formula & case & functional & remark & result \\
\hline
the gas-phase dissociation BH(OEt) → B(OEt) + H & - & B2GP-PLYP-D3(BJ)//ωB97X-D3(BJ) & not checked against measurements & dissociation energy at 0 K 2.40 eV \\
additional strontium atom in the amorphous InGaZnO$_4$ matrix & net charge +2, mean of per-cell minimum-energy sites & r²SCAN & this method missed its lab check; a learned potential made the glass & NN distance around Sr 2.39 Å \\